{"formula": "Hf3Zn5", "sg": "Pmmm", "xc": "DFT (LDA)", "remark": "doubtful: it includes the strain energy of another functional's geometry", "heat of formation [eV per atom]": -0.14}
{"formula": "MgAg2GeSe4", "sg": "Ama2", "xc": "r2SCAN+rVV10", "strong optical absorption onset E_onset at 10 μm⁻¹ [eV]": 1.654, "optical reflectance for 589 nm light [%]": 23.71, "refractive index at 589 nm": 2.750, "extinction coefficient at 589 nm": 0.596, "refractive index at 193 nm": 2.426, "extinction coefficient at 193 nm": 1.827}